DFT results

| Crystal | Symmetry | Theory | ΔHf [eV/atom] |
|---|---|---|---|
| MgNi2As2 | I4/mmm | r2SCAN | -0.3 |